DFT results

Hg2SSe (R-3m) by DFT (PBEsol) → electronic DOS in a window of about ±0.2 eV centered on the Fermi energy 0.512 states/eV per atom, mean Fermi velocity ⟨vF⟩ 5.138 10⁵ m/s
Hf3TiAl2C2 (P3m1), +1.5% biaxial strain in the (10-10) plane by vdW-DF-C09 → electronic DOS in a window of about ±0.2 eV centered on the Fermi energy 0.324 states/eV per atom